Calculated properties

Compound	Space group	Functional	Volume [Å³ per atom]
magnesium nitride (Mg₃N₂)	P6₃/mmc	PBEsol+D3(BJ)	12
HfTi₃Si₂Ge₂	Pm	rev-vdW-DF2	16